Computed values

* Cu$_{2}$GeLi (Fm-3m), r2SCAN-relaxed structure: PBEsol Sharvin conductance per unit area through the (001) plane 0.817 ×10¹⁵ S/m², Sharvin conductance per unit area through the (110) plane 0.793 ×10¹⁵ S/m², Sharvin conductance per unit area through the (111) plane 0.807 ×10¹⁵ S/m²
* Y11Ni4In9 (Cmmm), r2SCAN structure, axes c < a < b: HSE06 Sharvin conductance per unit area through the (001) plane 0.381 ×10¹⁵ S/m², Sharvin conductance per unit area through the (100) plane 0.180 ×10¹⁵ S/m², Sharvin conductance per unit area through the (010) plane 0.144 ×10¹⁵ S/m², Sharvin conductance per unit area through the (110) plane 0.174 ×10¹⁵ S/m², Sharvin conductance per unit area through the (101) plane 0.375 ×10¹⁵ S/m², Sharvin conductance per unit area through the (011) plane 0.378 ×10¹⁵ S/m²
* LuPd$_{3}$ (Pm-3m), r2SCAN-relaxed structure: r2SCAN with spin–orbit coupling Sharvin conductance per unit area through the (001) plane 0.516 ×10¹⁵ S/m², Sharvin conductance per unit area through the (110) plane 0.554 ×10¹⁵ S/m², Sharvin conductance per unit area through the (111) plane 0.584 ×10¹⁵ S/m²
* fluorite-type NbH2 (Fm-3m), r2SCAN structure: r2SCAN with spin–orbit coupling Sharvin conductance per unit area through the (001) plane 0.940 ×10¹⁵ S/m², Sharvin conductance per unit area through the (110) plane 0.909 ×10¹⁵ S/m², Sharvin conductance per unit area through the (111) plane 0.898 ×10¹⁵ S/m²